Simulation summary

Pb₂MgSnS₄ (space group Pmm2); r²SCAN; density: 5.933 g/cm³; mean distance to the nearest neighbour: 2.782 Å; lattice constant a: 4.006 Å; lattice constant b: 5.814 Å; lattice constant c: 8.239 Å; mean distance from the Mg site to its 6 nearest neighbours: 2.757 Å
CaCoNiSi₂ (space group P4₂/mmc); SevenNet-0 (machine-learned potential); energy relative to the I-4m2 order: -0.155 meV/atom
SnGe3O6 (space group R3); LDA; hole mass (harmonic mean over directions): 0.890 m_e
MoAu2 (space group Immm); r²SCAN; volume: 16.6 Å³ per atom
Mg₂BeZn₂Te₅ (space group I-4m2), uniaxial strain ∥ [110]: -1.6%; HSE06; lattice constant a: 4.302 Å; lattice constant c: 31.51 Å; density: 4.708 g/cm³; mean distance to the nearest neighbour: 2.643 Å; shortest distance from Be to its first shell of neighbours: 2.515 Å; longest distance from Be to its first shell of neighbours: 2.515 Å
NaBa2O6I (space group Fm-3m); PBEsol (remark: doubtful); hole mass (harmonic mean over directions): 1.728 m_e
Mg₃SnSi₂O₈ (space group C2/m); r²SCAN; hole mass (harmonic mean over directions): 2.409 m_e; median energy of the optical transitions: 9.085 eV
Mo₃Au (space group Pm-3n); HSE06; computed band gap: 0.00 eV
HfFePd₆ (space group P4/mmm), -2.4% biaxial strain in (001), no Poisson relaxation; r²SCAN+rVV10; density of states within about 0.2 eV of the Fermi level: 0.358 states/eV per atom; spin polarisation near the Fermi level: -14.87 %; largest spin moment on one atom: 3.623 μB; orbital moment of the most magnetic element: 0.049 μB; energy relative to the unstrained cell: 25.25 meV/atom; mean in-plane stress, positive in tension: -11.99 GPa
In₄Sn₄BiSb₃ (space group Pm); HSE06; computed band gap: 0.00 eV
UNiSb (space group P6₃/mmc); PBEsol; magnetic moment: 0.71 μB per atom
NaAuO2 (space group Cmcm), +3% uniaxial strain along [010]; AM05 (remark: doubtful); hole mass (harmonic mean over directions): 2.151 m_e
BaSrRu2O6 (space group Imm2); PBEsol; density of states within about 0.2 eV of the Fermi level: 0.509 states/eV per atom; spin polarisation near the Fermi level: -7.20 %; largest spin moment on one atom: 1.145 μB
Hf₇Mo (space group I4/mmm); PET-OMat-S (machine-learned potential); lowest optical phonon at the zone centre (negative if imaginary): -47.36 cm⁻¹
Cd₃ZnS₂Te₂ (space group R3m); Stillinger-Weber (force field); volume: 27.8 Å³ per atom
Co₂Pd₂Ni (space group I4mm); PBEsol; bulk modulus: 219 GPa
In₂GaAl₂As₅ (space group I-4m2), lattice parameters set to In₂GaAl₂Sb₅ values; r²SCAN; bulk modulus: 17 GPa
lead sulfide (space group Cmcm), pressure: 4 GPa; RS-DDH; median energy of the optical transitions: 3.569 eV
Ta₄Nb₃W (space group P4/mmm), uniaxial strain ∥ [100]: -0.8%; PBEsol; volume: 17.3 Å³ per atom
KHf₃O₂ (space group Immm); PBEsol; volume: 17.0 Å³ per atom
Sc₂Ni₂Zn (space group Immm), pressure: 2 GPa; SOGGA; volume: 15.0 Å³ per atom
Sc2Pt6B (space group Fm-3m); vdW-DF3-opt1; formation energy: -0.97 eV per atom
lutetium sulfide (space group R-3m), ε_biax = +2% in the (0001) plane; MACE-MPA-0+D3(BJ) (machine-learned potential); volume: 25.0 Å³ per atom
Hg2Cd5S7 (space group I-4m2); r²SCAN; elastic constant C13: 54.11 GPa; elastic constant C33: 71.19 GPa; elastic constant C44: 24.67 GPa; Poisson's ratio (Hill average): 0.375; longitudinal speed of sound in a polycrystal: 3.852 km/s; transverse speed of sound in a polycrystal: 1.721 km/s